Sr4RhGa in C2/c was studied in r2SCAN, where its closest Sr–Rh contact distance equals 3.14 Å and its closest Sr–Ga contact distance equals 3.36 Å.

Within r2SCAN, Na₂MnSb₂S₆ in C2/m, #12 is found to have a closest Mn–S contact distance of 2.35 Å, a closest Sb–S contact distance of 2.60 Å and a closest Na–S contact distance of 2.87 Å.

Within r2SCAN, Ba₂Ru₂Ge₂N in C2/m, #12 is found to have a closest Ru–N contact distance of 1.86 Å, a closest Ru–Ge contact distance of 2.45 Å and a closest Ba–N contact distance of 2.97 Å.

Within r2SCAN, Ti₈FeCu₃ in P4/mmm, #123 is found to have a closest Ti–Fe contact distance of 2.55 Å and a closest Ti–Cu contact distance of 2.69 Å.

La₂MgCoTe in P4/mmm, #123 was studied in r2SCAN+rVV10, where its closest Mg–Co contact distance equals 2.48 Å, its closest La–Co contact distance equals 2.57 Å and its closest La–Te contact distance equals 3.57 Å.

NaCeTeSe in R3m was studied in r2SCAN+rVV10, where its closest Ce–Se contact distance equals 2.99 Å, its closest Na–Se contact distance equals 3.12 Å and its closest Ce–Te contact distance equals 3.18 Å.

Within r2SCAN, Ta4NbGeB2 in I4/mcm is found to have a minimum B–B interatomic distance of 2.07 Å, a closest Ta–B contact distance of 2.40 Å, a closest Nb–B contact distance of 2.50 Å and a closest Ta–Ge contact distance of 2.68 Å.

Within r2SCAN, K2CN4O5 in P21/c is found to have a closest C–O contact distance of 1.23 Å, a closest N–O contact distance of 1.25 Å, a minimum N–N interatomic distance of 1.31 Å and a closest K–O contact distance of 2.67 Å.